With r2SCAN, we obtain for CsK$_4$H$_5$ in C2/m, no. 12 (-1% biaxial strain in the (001) plane) a strain energy of 0.450 meV per atom and an average in-plane normal stress (+ tensile, − compressive) of -0.300 GPa.
With HSE06, we obtain for Nb$_2$Ru in P$\bar{3}$m1, no. 164 (at 6 GPa) a density of states within about 0.2 eV of the Fermi energy of 0.315 states/eV per atom.